At the r2SCAN+rVV10 level, LiInTeSe [Cc, no. 9] shows an average Bader charge of Li of 0.88 e, an average Bader charge of In of 1.00 e, an average Bader charge of Te of -0.84 e and an average Bader charge of Se of -1.04 e.